{"compound": "sphalerite-type ZnS(110) with one H2S for each top-layer Zn, one third of them dissociated into SH and H", "system": "C atom (in C2H6Al; bonded to 3 H and Al; one of 2 alike) of the adsorbed product of the step S-H* + AlMe3 → S-AlMe2* + CH4, θ = 0.82 nm⁻²", "method": "r²SCAN+rVV10", "remark": "the surface is metastable, as it has a lower form; the product may have lower forms", "minimum C–H bond length [Å]": 1.09, "length of the longest carbon–hydrogen bond [Å]": 1.10, "bonded C–Al distance [Å]": 1.96, "height h above the top non-H atom of the adsorbate-free slab [Å]": 2.5}